First-principles data

compound	space group	method	remark	result
In(SeH)Se	Pc	r2SCAN+rVV10	-	energy cost of exfoliation per unit area (ΔE_exf) 14.5 meV/Å^2; layer exfoliation energy (ΔE_exf) 51 meV atom⁻¹; electrostatic potential step across the monolayer 0.35 eV; monolayer thickness t (top to bottom atomic plane) 3.77 Å; lattice strain on going from bulk to free-standing monolayer 0.0 %
Sr2CuO2I2	I4/mmm	r2SCAN+rVV10	-	energy cost of exfoliation per unit area (ΔE_exf) 16.1 meV/Å^2; layer exfoliation energy (ΔE_exf) 37 meV atom⁻¹; ionisation energy of the monolayer 6.45 eV
Ni(NO₃)₂·2H₂O	P2₁/c, #14	r2SCAN+U+rVV10	-	energy cost of exfoliation per unit area (ΔE_exf) 31.8 meV/Å^2; layer exfoliation energy (ΔE_exf) 51 meV atom⁻¹; exfoliation energy of the unrelaxed monolayer 40.3 meV/Å^2; ionisation energy of the monolayer 7.34 eV
Y(OH)₂I	P2₁/m, #11	r2SCAN+rVV10	-	energy cost of exfoliation per unit area (ΔE_exf) 24.1 meV/Å^2; layer exfoliation energy (ΔE_exf) 48 meV atom⁻¹; ionisation energy of the monolayer 5.96 eV
CoV₂S₆	C2/m, #12	r2SCAN+rVV10	-	energy cost of exfoliation per unit area (ΔE_exf) 24.2 meV/Å^2; layer exfoliation energy (ΔE_exf) 72 meV atom⁻¹; N(E_F) of the monolayer 0.13 per eV per atom; Φ_monolayer 6.00 eV; net magnetic moment of the monolayer 0.67 μB per formula unit
BaSr₃Ni	I4mm, #107	r2SCAN+rVV10	-	energy cost of exfoliation per unit area (ΔE_exf) 57.9 meV/Å^2; layer exfoliation energy (ΔE_exf) 419 meV atom⁻¹; electrostatic potential step across the monolayer 0.13 eV; monolayer thickness t (top to bottom atomic plane) 5.92 Å; lattice strain on going from bulk to free-standing monolayer -4.1 %
SrBi₂Se₄	R3̄m, #166	r2SCAN+rVV10	-	energy cost of exfoliation per unit area (ΔE_exf) 17.9 meV/Å^2; layer exfoliation energy (ΔE_exf) 40 meV atom⁻¹; ionisation energy of the monolayer 6.41 eV
ordered CaBr₁.₅Cl₀.₅	C2/m, #12	r2SCAN+rVV10	-	energy cost of exfoliation per unit area (ΔE_exf) 9.7 meV/Å^2; layer exfoliation energy (ΔE_exf) 49 meV atom⁻¹; ionisation energy of the monolayer 8.03 eV; monolayer electron affinity 2.39 eV; monolayer thickness t (top to bottom atomic plane) 3.40 Å
Fe2RhSe4	C2/m	r2SCAN+rVV10	-	energy cost of exfoliation per unit area (ΔE_exf) 23.3 meV/Å^2; layer exfoliation energy (ΔE_exf) 72 meV atom⁻¹; exfoliation energy for a more favorable stacking order 24.7 meV/Å^2; N(E_F) of the monolayer 0.45 per eV per atom; Φ_monolayer 5.06 eV
vanadium diiodide (VI₂)	P3̄m1, #164	r2SCAN+U+rVV10	-	energy cost of exfoliation per unit area (ΔE_exf) 13.4 meV/Å^2; layer exfoliation energy (ΔE_exf) 64 meV atom⁻¹; ionisation energy of the monolayer 5.87 eV
GaSbTe₃	P2₁/m, #11	r2SCAN+rVV10	-	energy cost of exfoliation per unit area (ΔE_exf) 16.3 meV/Å^2; layer exfoliation energy (ΔE_exf) 48 meV atom⁻¹; exfoliation energy for a more favorable stacking order 16.8 meV/Å^2
LuBiSe₃	R3m, #160	r2SCAN+rVV10	-	energy cost of exfoliation per unit area (ΔE_exf) 21.2 meV/Å^2; layer exfoliation energy (ΔE_exf) 61 meV atom⁻¹; electrostatic potential step across the monolayer 1.23 eV; monolayer thickness t (top to bottom atomic plane) 6.69 Å
InSeF	C2/m, #12	r2SCAN+rVV10	-	energy cost of exfoliation per unit area (ΔE_exf) 15.3 meV/Å^2; layer exfoliation energy (ΔE_exf) 58 meV atom⁻¹; ionisation energy of the monolayer 6.34 eV; monolayer electron affinity 4.09 eV
AgFe₂Br₆Cl₂	P1̄, #2	r2SCAN+U+rVV10	-	energy cost of exfoliation per unit area (ΔE_exf) 11.4 meV/Å^2; layer exfoliation energy (ΔE_exf) 39 meV atom⁻¹; ionisation energy of the monolayer 7.81 eV; monolayer electron affinity 7.32 eV
SiH	P3̄m1, #164	r2SCAN+rVV10	-	energy cost of exfoliation per unit area (ΔE_exf) 8.8 meV/Å^2; layer exfoliation energy (ΔE_exf) 28 meV atom⁻¹; ionisation energy of the monolayer 5.28 eV; monolayer electron affinity 2.85 eV
Bi₂Po₂Se	R3̄m, #166	r2SCAN+rVV10	-	energy cost of exfoliation per unit area (ΔE_exf) 22.3 meV/Å^2; layer exfoliation energy (ΔE_exf) 74 meV atom⁻¹; ionisation energy of the monolayer 5.10 eV
LiHgI₃	Cmc2₁, #36	r2SCAN+rVV10	-	energy cost of exfoliation per unit area (ΔE_exf) 12.4 meV/Å^2; layer exfoliation energy (ΔE_exf) 39 meV atom⁻¹; ionisation energy of the monolayer 6.65 eV; monolayer electron affinity 4.41 eV
Ti₃ICl₇	Cm, #8	r2SCAN+U+rVV10	-	energy cost of exfoliation per unit area (ΔE_exf) 10.4 meV/Å^2; layer exfoliation energy (ΔE_exf) 43 meV atom⁻¹; exfoliation energy for a more favorable stacking order 10.8 meV/Å^2
In₃TeSe₃	R3̄, #148	r2SCAN+rVV10	-	energy cost of exfoliation per unit area (ΔE_exf) 17.9 meV/Å^2; layer exfoliation energy (ΔE_exf) 54 meV atom⁻¹; ionisation energy of the monolayer 4.99 eV
CoCrSe4	P2/m	r2SCAN+rVV10	-	energy cost of exfoliation per unit area (ΔE_exf) 27.6 meV/Å^2; layer exfoliation energy (ΔE_exf) 96 meV atom⁻¹; exfoliation energy of the unrelaxed monolayer 36.1 meV/Å^2; N(E_F) of the monolayer 0.53 per eV per atom; Φ_monolayer 5.80 eV
AlGeTe	R3̄m, #166	r2SCAN+rVV10	-	energy cost of exfoliation per unit area (ΔE_exf) 14.9 meV/Å^2; layer exfoliation energy (ΔE_exf) 35 meV atom⁻¹; ionisation energy of the monolayer 5.01 eV; monolayer electron affinity 3.57 eV
Bi₃As	R3m, #160	r2SCAN+rVV10	-	energy cost of exfoliation per unit area (ΔE_exf) 34.4 meV/Å^2; layer exfoliation energy (ΔE_exf) 140 meV atom⁻¹; electrostatic potential step across the monolayer 0.34 eV
nickel dioxide (NiO₂)	R3̄m, #166	r2SCAN+U+rVV10	-	energy cost of exfoliation per unit area (ΔE_exf) 14.6 meV/Å^2; layer exfoliation energy (ΔE_exf) 32 meV atom⁻¹; exfoliation energy for a more favorable stacking order 22.3 meV/Å^2; ionisation energy of the monolayer 9.14 eV
Ta4MoSe10	Cm	r2SCAN+rVV10	-	energy cost of exfoliation per unit area (ΔE_exf) 23.3 meV/Å^2; layer exfoliation energy (ΔE_exf) 79 meV atom⁻¹; N(E_F) of the monolayer 0.21 per eV per atom; band overlap energy of an isolated layer 0.25 eV; Φ_monolayer 5.50 eV
C₉H₆DyN₃O₇	P1̄, #2	r2SCAN+rVV10	4f levels left out	energy cost of exfoliation per unit area (ΔE_exf) 43.5 meV/Å^2; layer exfoliation energy (ΔE_exf) 44 meV atom⁻¹; ionisation energy of the monolayer 5.66 eV; monolayer electron affinity 3.16 eV
Nb₃SeICl₆	P3m1, #156	r2SCAN+rVV10	-	energy cost of exfoliation per unit area (ΔE_exf) 16.0 meV/Å^2; layer exfoliation energy (ΔE_exf) 61 meV atom⁻¹; electrostatic potential step across the monolayer 0.88 eV; monolayer thickness t (top to bottom atomic plane) 3.70 Å; lattice strain on going from bulk to free-standing monolayer 0.0 %
polonium monosulfide (PoS)	P1, #1	r2SCAN+rVV10	-	energy cost of exfoliation per unit area (ΔE_exf) 23.0 meV/Å^2; layer exfoliation energy (ΔE_exf) 168 meV atom⁻¹; electrostatic potential step across the monolayer 0.73 eV; monolayer thickness t (top to bottom atomic plane) 1.95 Å
SrNi	P6₃/mmc, #194	r2SCAN+rVV10	-	energy cost of exfoliation per unit area (ΔE_exf) 49.9 meV/Å^2; layer exfoliation energy (ΔE_exf) 177 meV atom⁻¹; N(E_F) of the monolayer 0.37 per eV per atom; Φ_monolayer 2.95 eV; net magnetic moment of the monolayer 0.57 μB per formula unit
BiPCl	C2/m, #12	r2SCAN+rVV10	-	energy cost of exfoliation per unit area (ΔE_exf) 22.8 meV/Å^2; layer exfoliation energy (ΔE_exf) 76 meV atom⁻¹; exfoliation energy for a more favorable stacking order 27.4 meV/Å^2
Ca₂MnO₃Cl	P4/nmm, #129	r2SCAN+U+rVV10	-	energy cost of exfoliation per unit area (ΔE_exf) 24.6 meV/Å^2; layer exfoliation energy (ΔE_exf) 24 meV atom⁻¹; ionisation energy of the monolayer 5.83 eV; monolayer electron affinity 4.35 eV
ZrOF2	Pca21	r2SCAN+rVV10	-	energy cost of exfoliation per unit area (ΔE_exf) 16.1 meV/Å^2; layer exfoliation energy (ΔE_exf) 26 meV atom⁻¹; exfoliation energy for a more favorable stacking order 20.1 meV/Å^2; ionisation energy of the monolayer 8.20 eV
Zr₂TaS₆	C2/m, #12	r2SCAN+rVV10	-	energy cost of exfoliation per unit area (ΔE_exf) 20.0 meV/Å^2; layer exfoliation energy (ΔE_exf) 73 meV atom⁻¹; exfoliation energy for a more favorable stacking order 20.3 meV/Å^2; N(E_F) of the monolayer 0.29 per eV per atom; Φ_monolayer 5.33 eV